When AgGaO₂ [R3m, #160] is calculated with r²SCAN, the Ga–O nearest-neighbor distance is 1.97 Å and the Ag–O nearest-neighbor distance is 2.16 Å.
We ran r²SCAN on Ba5Ag5Zn2 [C2/m] and found that its Ag–Zn nearest-neighbor distance is 2.69 Å, its nearest-neighbour Ag–Ag distance is 3.19 Å, its Ba–Ag nearest-neighbor distance is 3.41 Å and its Ba–Zn nearest-neighbor distance is 3.46 Å.
When Sc₃Au₂ [P4/mbm, #127] is calculated with r²SCAN, the Sc–Au nearest-neighbor distance is 2.81 Å.
We ran r²SCAN on Sr₂AgZn₂ [C2/m, #12] and found that its nearest-neighbour Zn–Zn distance is 2.55 Å, its Ag–Zn nearest-neighbor distance is 2.67 Å, its Sr–Zn nearest-neighbor distance is 3.28 Å and its Sr–Ag nearest-neighbor distance is 3.33 Å.
We ran r²SCAN on Mn₂Cu₅Au₅ [C2/m, #12] and found that its nearest-neighbour Cu–Cu distance is 2.59 Å, its Cu–Au nearest-neighbor distance is 2.65 Å, its Mn–Cu nearest-neighbor distance is 2.70 Å and its Mn–Au nearest-neighbor distance is 2.71 Å.
When NaTlMg2Cl8 [P2/m] is calculated with r²SCAN, the Mg–Cl nearest-neighbor distance is 2.47 Å, the Tl–Cl nearest-neighbor distance is 2.57 Å and the Na–Cl nearest-neighbor distance is 2.67 Å.
When MgCo₂F₆ [R3, #146] is calculated with r2SCAN+U, the Mg–F nearest-neighbor distance is 1.96 Å and the Co–F nearest-neighbor distance is 2.01 Å.
We ran r²SCAN on HfZr₄Ge₄ [P4₁2₁2, #92] and found that its Zr–Ge nearest-neighbor distance is 2.66 Å and its Hf–Ge nearest-neighbor distance is 2.76 Å.